[HSE06@PBE] ordered Cd₀.₅Zn₀.₅Te in I4̄2d: computed band-gap energy = 1.8 eV
[r²SCAN] ordered Hf₀.₅Zr₁.₅O₂STe in P1: computed band-gap energy = 1.8 eV